First-principles data

r2SCAN+rVV10 predicts that HfTaSe2Te2 (P-3m1) has a wavenumber of the lowest-lying optical phonon at the Brillouin zone centre (negative if imaginary) of 21.40 cm-1.